Relaxed structures from a DFT study of the reaction TiCl3* → TiCl2* + Cl* (further dissociation; following TiCl4 → TiCl3* + Cl*; the grafted Ti is bonded to four Ta of the surface) on bare Ta(110)

They can include metastable forms and reference structures, such as a clean host or a free molecule. Learned potentials proposed many of the starting structures, and made any amorphous part.

A slab (Cl4Ta64Ti), relaxed in r2SCAN+rVV10 with the first 32 atoms held:
69
Lattice="11.4097 0 0 -3.8032 10.7572 0 0 0 22.5" pbc="T T F"
Ta 0.951 1.345 6
Ta 3.803 1.345 6
Ta 6.656 1.345 6
Ta 9.508 1.345 6
Ta 0 4.034 6
Ta 2.852 4.034 6
Ta 5.705 4.034 6
Ta 8.557 4.034 6
Ta -0.951 6.723 6
Ta 1.902 6.723 6
Ta 4.754 6.723 6
Ta 7.606 6.723 6
Ta -1.902 9.412 6
Ta 0.951 9.412 6
Ta 3.803 9.412 6
Ta 6.656 9.412 6
Ta 0 0 8.329
Ta 2.852 0 8.329
Ta 5.705 0 8.329
Ta 8.557 0 8.329
Ta -0.951 2.689 8.329
Ta 1.902 2.689 8.329
Ta 4.754 2.689 8.329
Ta 7.606 2.689 8.329
Ta -1.902 5.379 8.329
Ta 0.951 5.379 8.329
Ta 3.803 5.379 8.329
Ta 6.656 5.379 8.329
Ta -2.852 8.068 8.329
Ta 0 8.068 8.329
Ta 2.852 8.068 8.329
Ta 5.705 8.068 8.329
Ta 3.788 1.338 10.63
Ta 6.647 1.341 10.634
Ta 9.503 1.345 10.629
Ta 0.935 1.356 10.621
Ta -0.002 4.039 10.629
Ta 2.841 4.043 10.646
Ta -0.95 6.733 10.634
Ta 4.752 6.725 10.626
Ta -1.901 9.429 10.63
Ta 6.643 9.42 10.645
Ta 5.722 4.021 10.672
Ta 8.563 4.03 10.663
Ta 1.891 6.741 10.653
Ta 7.624 6.711 10.672
Ta 0.948 9.415 10.703
Ta 3.783 9.417 10.653
Ta 2.749 0.075 12.897
Ta 11.369 0.056 12.88
Ta 4.759 2.645 12.874
Ta 7.666 2.611 12.889
Ta -0.942 2.683 12.88
Ta 1.835 2.709 12.88
Ta -1.807 5.349 12.889
Ta 0.946 5.401 12.882
Ta 3.744 5.373 12.857
Ta -2.809 8.078 12.875
Ta 5.69 8.126 12.857
Ta 4.731 10.754 12.883
Ta 5.69 0.088 12.96
Ta 6.765 5.301 12.973
Ta 2.881 8.047 13.047
Ta -0.087 8.053 12.96
Cl 0.389 9.81 14.756
Cl 5.171 4.369 14.863
Cl 7.111 7.115 14.863
Ti 4.647 6.798 14.96
Cl 2.899 8.029 15.748

A slab (Cl4Ta64Ti), relaxed in r2SCAN+rVV10 with the first 32 atoms held:
69
Lattice="11.4097 0 0 -3.8032 10.7572 0 0 0 22.5" pbc="T T F"
Ta 0.951 1.345 6
Ta 3.803 1.345 6
Ta 6.656 1.345 6
Ta 9.508 1.345 6
Ta 0 4.034 6
Ta 2.852 4.034 6
Ta 5.705 4.034 6
Ta 8.557 4.034 6
Ta -0.951 6.723 6
Ta 1.902 6.723 6
Ta 4.754 6.723 6
Ta 7.606 6.723 6
Ta -1.902 9.412 6
Ta 0.951 9.412 6
Ta 3.803 9.412 6
Ta 6.656 9.412 6
Ta 0 0 8.329
Ta 2.852 0 8.329
Ta 5.705 0 8.329
Ta 8.557 0 8.329
Ta -0.951 2.689 8.329
Ta 1.902 2.689 8.329
Ta 4.754 2.689 8.329
Ta 7.606 2.689 8.329
Ta -1.902 5.379 8.329
Ta 0.951 5.379 8.329
Ta 3.803 5.379 8.329
Ta 6.656 5.379 8.329
Ta -2.852 8.068 8.329
Ta 0 8.068 8.329
Ta 2.852 8.068 8.329
Ta 5.705 8.068 8.329
Ta 3.799 1.338 10.65
Ta 6.639 1.356 10.609
Ta 9.51 1.351 10.623
Ta -0.006 4.029 10.64
Ta 2.855 4.037 10.645
Ta 5.696 4.04 10.642
Ta -0.953 6.717 10.617
Ta 1.916 6.73 10.631
Ta 4.761 6.724 10.648
Ta 7.604 6.719 10.643
Ta 3.809 9.406 10.635
Ta 6.671 9.392 10.633
Ta 0.968 1.334 10.683
Ta 8.539 4.048 10.681
Ta -1.892 9.404 10.659
Ta 0.956 9.412 10.698
Ta 0.983 5.374 12.841
Ta 4.741 10.708 12.826
Ta 7.516 2.634 12.924
Ta -0.933 2.718 12.881
Ta 1.914 2.686 12.935
Ta 4.704 2.723 12.891
Ta -1.89 5.423 12.931
Ta 3.801 5.389 12.897
Ta 6.592 5.43 12.874
Ta -2.825 8.031 12.898
Ta 2.909 8.028 12.915
Ta 5.742 8.059 12.922
Ta -0.895 10.729 12.857
Ta 7.597 10.685 12.933
Ta 5.742 0.114 12.966
Ta -0.044 7.97 12.951
Cl 1.321 9.157 14.736
Cl 0.343 1.597 14.901
Cl 8.946 3.607 14.853
Ti 9.321 1.126 15.026
Cl 8.451 0.096 16.795

A slab (Cl4Ta64Ti, net moment 1 μB), relaxed in r2SCAN+rVV10 with the first 32 atoms held:
69
Lattice="11.4097 0 0 -3.8032 10.7572 0 0 0 22.5" pbc="T T F"
Ta 0.951 1.345 6
Ta 3.803 1.345 6
Ta 6.656 1.345 6
Ta 9.508 1.345 6
Ta 0 4.034 6
Ta 2.852 4.034 6
Ta 5.705 4.034 6
Ta 8.557 4.034 6
Ta -0.951 6.723 6
Ta 1.902 6.723 6
Ta 4.754 6.723 6
Ta 7.606 6.723 6
Ta -1.902 9.412 6
Ta 0.951 9.412 6
Ta 3.803 9.412 6
Ta 6.656 9.412 6
Ta 0 0 8.329
Ta 2.852 0 8.329
Ta 5.705 0 8.329
Ta 8.557 0 8.329
Ta -0.951 2.689 8.329
Ta 1.902 2.689 8.329
Ta 4.754 2.689 8.329
Ta 7.606 2.689 8.329
Ta -1.902 5.379 8.329
Ta 0.951 5.379 8.329
Ta 3.803 5.379 8.329
Ta 6.656 5.379 8.329
Ta -2.852 8.068 8.329
Ta 0 8.068 8.329
Ta 2.852 8.068 8.329
Ta 5.705 8.068 8.329
Ta 6.64 1.352 10.614
Ta 9.511 1.356 10.619
Ta -0.005 4.032 10.64
Ta 2.857 4.038 10.645
Ta 5.698 4.041 10.643
Ta -0.953 6.721 10.615
Ta 1.914 6.727 10.628
Ta 4.762 6.723 10.648
Ta 7.605 6.721 10.643
Ta 3.803 9.396 10.618
Ta 6.665 9.394 10.638
Ta 0.968 1.335 10.689
Ta 3.8 1.341 10.651
Ta 8.539 4.05 10.682
Ta -1.894 9.407 10.659
Ta 0.955 9.413 10.699
Ta 0.983 5.377 12.836
Ta 4.747 10.714 12.795
Ta 7.525 2.636 12.934
Ta -0.94 2.716 12.882
Ta 1.911 2.699 12.946
Ta 4.709 2.721 12.89
Ta -1.879 5.431 12.934
Ta 3.805 5.39 12.898
Ta 6.595 5.433 12.878
Ta -2.83 8.037 12.896
Ta 2.912 8.031 12.912
Ta 5.735 8.059 12.927
Ta -0.893 10.735 12.852
Ta 7.591 10.694 12.943
Ta 5.749 0.11 12.975
Ta -0.043 7.978 12.952
Cl 1.342 9.142 14.739
Cl 8.937 3.663 14.834
Cl 0.378 1.611 14.882
Ti 9.29 1.112 15.058
Cl 8.468 0.141 16.889

A slab (Cl4Ta64Ti, net moment 1 μB), relaxed in r2SCAN+rVV10 with the first 32 atoms held:
69
Lattice="11.4097 0 0 -3.8032 10.7572 0 0 0 25" pbc="T T F"
Ta 0.951 1.345 6
Ta 3.803 1.345 6
Ta 6.656 1.345 6
Ta 9.508 1.345 6
Ta 0 4.034 6
Ta 2.852 4.034 6
Ta 5.705 4.034 6
Ta 8.557 4.034 6
Ta -0.951 6.723 6
Ta 1.902 6.723 6
Ta 4.754 6.723 6
Ta 7.606 6.723 6
Ta -1.902 9.412 6
Ta 0.951 9.412 6
Ta 3.803 9.412 6
Ta 6.656 9.412 6
Ta 0 0 8.329
Ta 2.852 0 8.329
Ta 5.705 0 8.329
Ta 8.557 0 8.329
Ta -0.951 2.689 8.329
Ta 1.902 2.689 8.329
Ta 4.754 2.689 8.329
Ta 7.606 2.689 8.329
Ta -1.902 5.379 8.329
Ta 0.951 5.379 8.329
Ta 3.803 5.379 8.329
Ta 6.656 5.379 8.329
Ta -2.852 8.068 8.329
Ta 0 8.068 8.329
Ta 2.852 8.068 8.329
Ta 5.705 8.068 8.329
Ta 6.64 1.352 10.614
Ta 9.511 1.355 10.62
Ta -0.006 4.032 10.641
Ta 2.857 4.038 10.645
Ta 5.698 4.041 10.643
Ta -0.953 6.722 10.616
Ta 1.914 6.728 10.628
Ta 4.762 6.723 10.648
Ta 7.604 6.721 10.643
Ta 3.802 9.396 10.618
Ta 6.664 9.394 10.637
Ta 0.967 1.336 10.689
Ta 3.8 1.341 10.65
Ta 8.539 4.051 10.683
Ta -1.894 9.408 10.659
Ta 0.954 9.414 10.699
Ta 0.983 5.377 12.836
Ta 4.746 10.713 12.797
Ta 7.526 2.636 12.933
Ta -0.941 2.716 12.883
Ta 1.912 2.698 12.944
Ta 4.709 2.721 12.89
Ta -1.878 5.433 12.935
Ta 3.806 5.391 12.897
Ta 6.595 5.432 12.878
Ta -2.831 8.038 12.896
Ta 2.912 8.031 12.912
Ta 5.734 8.059 12.925
Ta -0.894 10.736 12.852
Ta 7.591 10.695 12.942
Ta 5.748 0.11 12.974
Ta -0.044 7.978 12.953
Cl 1.339 9.144 14.74
Cl 8.937 3.665 14.833
Cl 0.378 1.613 14.882
Ti 9.29 1.112 15.059
Cl 8.458 0.143 16.888

A slab (Cl4Ta64Ti, net moment 0.6 μB), relaxed in r2SCAN+rVV10 with the first 32 atoms held:
69
Lattice="11.4097 0 0 -3.8032 10.7572 0 0 0 25" pbc="T T F"
Ta 0.951 1.345 6
Ta 3.803 1.345 6
Ta 6.656 1.345 6
Ta 9.508 1.345 6
Ta 0 4.034 6
Ta 2.852 4.034 6
Ta 5.705 4.034 6
Ta 8.557 4.034 6
Ta -0.951 6.723 6
Ta 1.902 6.723 6
Ta 4.754 6.723 6
Ta 7.606 6.723 6
Ta -1.902 9.412 6
Ta 0.951 9.412 6
Ta 3.803 9.412 6
Ta 6.656 9.412 6
Ta 0 0 8.329
Ta 2.852 0 8.329
Ta 5.705 0 8.329
Ta 8.557 0 8.329
Ta -0.951 2.689 8.329
Ta 1.902 2.689 8.329
Ta 4.754 2.689 8.329
Ta 7.606 2.689 8.329
Ta -1.902 5.379 8.329
Ta 0.951 5.379 8.329
Ta 3.803 5.379 8.329
Ta 6.656 5.379 8.329
Ta -2.852 8.068 8.329
Ta 0 8.068 8.329
Ta 2.852 8.068 8.329
Ta 5.705 8.068 8.329
Ta 0.965 1.346 10.642
Ta 6.641 1.372 10.613
Ta 9.537 1.388 10.587
Ta -0.965 6.714 10.631
Ta 1.916 6.733 10.625
Ta 3.768 9.355 10.581
Ta 6.656 9.396 10.63
Ta 3.799 1.342 10.655
Ta -0.001 4.02 10.706
Ta 2.862 4.038 10.664
Ta 5.706 4.04 10.651
Ta 8.533 4.039 10.702
Ta 4.772 6.715 10.657
Ta 7.604 6.722 10.659
Ta -1.889 9.412 10.663
Ta 0.951 9.422 10.686
Ta 4.727 10.715 12.612
Ta 0.002 0.002 12.853
Ta 2.872 0.009 12.909
Ta 1.895 2.622 12.923
Ta 4.731 2.704 12.893
Ta -1.926 5.445 12.866
Ta 1.024 5.439 12.922
Ta 3.844 5.427 12.869
Ta 6.648 5.382 12.89
Ta -0.052 7.987 12.932
Ta 2.872 8.053 12.926
Ta 8.55 8.063 12.889
Ta 5.733 0.129 12.954
Ta 7.543 2.638 13.044
Ta 10.413 2.556 13.07
Ta 5.692 8.092 13.143
Cl 1.245 9.227 14.741
Cl 0.476 3.828 14.765
Ti 9.224 0.101 14.928
Cl 8.912 2.475 15.295
Cl 5.56 8.603 15.656

A slab (Cl4Ta64Ti, net moment 1 μB), relaxed in r2SCAN+rVV10 with the first 32 atoms held:
69
Lattice="11.4097 0 0 -3.8032 10.7572 0 0 0 25" pbc="T T F"
Ta 0.951 1.345 6
Ta 3.803 1.345 6
Ta 6.656 1.345 6
Ta 9.508 1.345 6
Ta 0 4.034 6
Ta 2.852 4.034 6
Ta 5.705 4.034 6
Ta 8.557 4.034 6
Ta -0.951 6.723 6
Ta 1.902 6.723 6
Ta 4.754 6.723 6
Ta 7.606 6.723 6
Ta -1.902 9.412 6
Ta 0.951 9.412 6
Ta 3.803 9.412 6
Ta 6.656 9.412 6
Ta 0 0 8.329
Ta 2.852 0 8.329
Ta 5.705 0 8.329
Ta 8.557 0 8.329
Ta -0.951 2.689 8.329
Ta 1.902 2.689 8.329
Ta 4.754 2.689 8.329
Ta 7.606 2.689 8.329
Ta -1.902 5.379 8.329
Ta 0.951 5.379 8.329
Ta 3.803 5.379 8.329
Ta 6.656 5.379 8.329
Ta -2.852 8.068 8.329
Ta 0 8.068 8.329
Ta 2.852 8.068 8.329
Ta 5.705 8.068 8.329
Ta 6.635 1.359 10.587
Ta 9.547 1.39 10.599
Ta 2.846 4.038 10.647
Ta -0.947 6.72 10.597
Ta 3.773 9.361 10.599
Ta 6.689 9.389 10.632
Ta 0.957 1.328 10.672
Ta 3.783 1.345 10.651
Ta -0.013 4.019 10.666
Ta 8.55 4.042 10.695
Ta 5.698 4.052 10.651
Ta 1.911 6.74 10.666
Ta 4.772 6.723 10.672
Ta 7.612 6.71 10.662
Ta -1.887 9.412 10.662
Ta 0.941 9.417 10.695
Ta 8.495 0.044 12.622
Ta 5.72 0.126 12.944
Ta 7.492 2.633 12.944
Ta 1.896 2.665 12.868
Ta 4.709 2.722 12.875
Ta -1.801 5.434 12.929
Ta 0.975 5.361 12.863
Ta 3.824 5.392 12.868
Ta 6.664 5.37 12.905
Ta -0.018 7.955 12.929
Ta -2.843 8.061 12.875
Ta -0.94 10.752 12.905
Ta 10.438 2.64 13.04
Ta 2.893 8.104 13.04
Ta 5.763 8.075 12.99
Ta 7.619 10.701 12.991
Cl 8.686 3.938 14.753
Cl 1.084 9.323 14.753
Ti 5.295 10.375 14.911
Cl 10.896 1.182 15.268
Cl 4.419 8.159 15.268
